First-principles data

Q: What does r²SCAN give for Sr₂RuO₅(1 0 0) (space group Pnma, no. 62) (remark: may be polar)?
A: The surface energy γ is 0.7 J/m2.

Task: estimate the r²SCAN result for the (11-22) surface of Ga2IrO6 (space group P312).
Answer: surface energy γ 1.1 J/m2

Q: What does r2SCAN+rVV10 give for the (001) surface of CsRbKAuPb3Sn (space group Pc)?
A: The surface energy γ is 0.3 J/m2.

Q: What does r2SCAN+rVV10 give for Mg₄Si₂O₇(OH)₂·H₂O(3 1 0) (space group Imm2, no. 44) (remark: perhaps lowered by a distortion)?
A: The surface energy γ is 1.0 J/m2.

Q: What does r2SCAN+rVV10 give for the (1 0 2) face of luzonite (Cu₃AsS₄)?
A: The surface energy γ is 0.5 J/m2.

Task: estimate the r²SCAN result for KAl₃Si(1 0 3) (space group I4mm, no. 107).
Answer: surface energy γ 0.7 J/m2

Q: What does r²SCAN give for Sc₄Pt₄BiSb₃(1 0 0) (space group P4̄3m, no. 215) (remark: may be polar)?
A: The surface energy γ is 1.4 J/m2.

Q: What does r²SCAN give for Nb₁₅Al₃Sn₂(1 2 0) (space group P4₂/m, no. 84)?
A: The surface energy γ is 2.1 J/m2.

Task: estimate the r²SCAN result for Th₂NiC(1 5 0) (space group Cmcm, no. 63) (NSP calculation).
Answer: surface energy γ 1.4 J/m2

Q: What does r²SCAN give for NaBaMnRuO₆(2 1 0) (space group F4̄3m, no. 216)?
A: The surface energy γ is 0.9 J/m2.

Q: What does r²SCAN give for orthorhombic BaSi₂(2 1 0)?
A: The surface energy γ is 0.5 J/m2.

Task: estimate the r2SCAN+rVV10 result for the (011) surface of Er6CoBr10 (space group P-1).
Answer: surface energy γ 0.2 J/m2

Q: What does r²SCAN give for the (0 1 2) face of neodymium orthoferrite (NdFeO₃)?
A: The surface energy γ is 1.4 J/m2.

Task: estimate the r2SCAN+rVV10 result for V₃Tc₃MnRu(101̄1) (space group R3̄m, no. 166).
Answer: surface energy γ 3.3 J/m2

Q: What does r²SCAN give for the (11-2) surface of LiAl(SeO4)2 (space group C2/m)?
A: The surface energy γ is 0.5 J/m2.

Task: estimate the r2SCAN+rVV10 result for SnTeSe(1 0 1) (space group P2₁/m, no. 11).
Answer: surface energy γ 0.3 J/m2

Q: What does r2SCAN+rVV10 give for CNCl(0 1 0) (space group Pmmn, no. 59)?
A: The surface energy γ is 0.1 J/m2.

Task: estimate the r²SCAN result for the (0 1 0) face of VO(AsO₄) (space group Cc, no. 9).
Answer: surface energy γ 0.3 J/m2

Q: What does r2SCAN+rVV10 give for the (105) surface of InGaGe2Te (space group I-4m2)?
A: The surface energy γ is 0.8 J/m2.

Task: estimate the r²SCAN result for Na₂MgSc₂Te₅(011̄2) (space group P3m1, no. 156).
Answer: surface energy γ 0.4 J/m2

Task: estimate the r²SCAN result for the (103) surface of LaMn2Ge2H (space group I4mm).
Answer: surface energy γ 1.0 J/m2

Task: estimate the r²SCAN result for RbBa₅Nb₂Te₁₀(1 0 1) (space group I422, no. 97).
Answer: surface energy γ 0.3 J/m2

Q: What does r²SCAN give for NaGeRuO₅(1 0 0) (space group C2/c, no. 15)?
A: The surface energy γ is 0.9 J/m2.

Q: What does r²SCAN give for TiTa₂W₂B₄C₃(0001) (space group P6̄m2, no. 187)?
A: The surface energy γ is 4.3 J/m2.

Task: estimate the r2SCAN+D4 result for CoTe₂(0001) (space group P3̄m1, no. 164) (NSP calculation).
Answer: surface energy γ 0.3 J/m2

Task: estimate the r²SCAN result for Fe₈Si(022̄1) (space group R3̄, no. 148).
Answer: surface energy γ 2.6 J/m2

Q: What does r²SCAN give for Mg₂V₃O₈(101̄2) (space group P6₃mc, no. 186) (remark: may be polar)?
A: The surface energy γ is 1.0 J/m2.

Task: estimate the r²SCAN result for the (10-13) surface of Ti2GaB2 (space group P-6m2).
Answer: surface energy γ 2.6 J/m2

Q: What does r²SCAN give for Ba₂SrIrO₆(3 1 1̄) (space group C2/m, no. 12)?
A: The surface energy γ is 1.1 J/m2.

Q: What does r²SCAN give for the (110) surface of CrSi2 (space group I4/mmm) (no spin)?
A: The surface energy γ is 2.2 J/m2.

Task: estimate the r2SCAN+U result for MnPdF₄(101̄1) (space group R3̄, no. 148).
Answer: surface energy γ 0.7 J/m2

Task: estimate the r2SCAN+rVV10 result for Tl₄SnS₄(4 0 3̄) (space group C2/m, no. 12).
Answer: surface energy γ 0.3 J/m2